Within WC, MnFe4 (I4/mmm) (remark: doubtful) is found to have a density of states within about 0.2 eV of the Fermi energy of 0.921 states/eV per atom, a spin polarization near the Fermi level of 10.16 % and a maximum local spin moment of 2.393 μB.
CrRu3Si4 (R3) was studied in DFT (PBE), where its density of states within about 0.2 eV of the Fermi energy equals 0.498 states/eV per atom, its spin polarization near the Fermi level equals -21.09 % and its maximum local spin moment equals 1.362 μB.
Within DFT-LDA, CaF2-type cobalt disilicide is found to have a density of states within about 0.2 eV of the Fermi energy of 0.334 states/eV per atom and a mean magnitude of the group velocity on the Fermi surface of 7.609 10⁵ m/s.
TaHfTe4 (P2/m) was studied in SCAN, where its density of states within about 0.2 eV of the Fermi energy equals 0.478 states/eV per atom.
Within r2SCAN meta-GGA, BaSnN3 (Pm-3m) (at 6 GPa) is found to have a density of states within about 0.2 eV of the Fermi energy of 1.040 states/eV per atom.
tantalum monophosphide (P-6m2) (on the lattice of MoP) was studied in BLYP, where its density of states within about 0.2 eV of the Fermi energy equals 0.173 states/eV per atom and its mean magnitude of the group velocity on the Fermi surface equals 4.138 10⁵ m/s.
Experiment gives Co (P63/mmc) an ordered moment of 1.72 μB (for Co, 0 K, neutron diffraction). α-cobalt metal (P63/mmc) was studied in DFT (PBE), where its density of states within about 0.2 eV of the Fermi energy equals 0.829 states/eV per atom, its mean magnitude of the group velocity on the Fermi surface equals 3.813 10⁵ m/s, its spin polarization near the Fermi level equals -61.46 % and its maximum local spin moment equals 1.646 μB.
Within DFT (PBEsol), orthorhombic nickel monogermanide (-1.6% biaxial strain in the (100) plane) is found to have a density of states within about 0.2 eV of the Fermi energy of 0.294 states/eV per atom and an average in-plane normal stress (+ tensile, − compressive) of -3.119 GPa.
CaInAs (P63/mmc) (on the lattice of CaAgAs) was studied in DFT-LDA (remark: doubtful), where its density of states within about 0.2 eV of the Fermi energy equals 0.484 states/eV per atom.
fluorite-type Al2Cu (started as I4/mmm) was studied in SCAN, where its density of states within about 0.2 eV of the Fermi energy equals 0.270 states/eV per atom and its mean magnitude of the group velocity on the Fermi surface equals 11.95 10⁵ m/s.
Ni2Cu3 (I4/mmm) (+2% uniaxial strain along [110]) was studied in r2SCAN meta-GGA (remark: doubtful), where its density of states within about 0.2 eV of the Fermi energy equals 0.718 states/eV per atom.
PbSiGe2 (P-4m2) (-0.5% uniaxial strain along [110]) was studied in AM05 (remark: doubtful), where its density of states within about 0.2 eV of the Fermi energy equals 0.097 states/eV per atom.
ZrTiVN3 (P3m1) (+1.6% uniaxial strain along [1-100], other dimensions held) was studied in DFT (PBE), where its density of states within about 0.2 eV of the Fermi energy equals 0.537 states/eV per atom.
Experimentally, VPt3 (phase not stated) has an ordered moment of 1 μB (for V, 1.7 K, atomically ordered). Within DFT (PBEsol), VPt3 (Pm-3m) is found to have a density of states within about 0.2 eV of the Fermi energy of 1.070 states/eV per atom, a mean magnitude of the group velocity on the Fermi surface of 2.665 10⁵ m/s, a spin polarization near the Fermi level of 73.10 %, a maximum local spin moment of 1.377 μB, a directionally averaged bare plasma frequency of 4.550 eV and an orientation-averaged ρλ product of 8.578 10⁻¹⁶ Ω m².
Within PBE+D3(BJ), NbMoSSe3 (P3m1) is found to have a density of states within about 0.2 eV of the Fermi energy of 0.464 states/eV per atom, a directionally averaged bare plasma frequency of 2.011 eV, an in-plane Drude plasma frequency of 2.399 eV, a ħω_p,c of 0.788 eV, an orientation-averaged ρλ product of 31.02 10⁻¹⁶ Ω m² and an ab-plane ρ × λ of 21.68 10⁻¹⁶ Ω m².
ZrSnTe4 (P3m1) (+1.6% biaxial strain in the (0001) plane) was studied in DFT-LDA, where its density of states within about 0.2 eV of the Fermi energy equals 0.413 states/eV per atom.